First-principles data

In2AlAs3 (P-3m1) was studied in MS1 (remark: doubtful: it includes the strain energy of another functional's geometry), where its formation energy per atom equals -0.10 eV/atom. Sr2IrPtSn4 (Amm2) was studied in BLYP, where its formation energy per atom equals -0.59 eV/atom.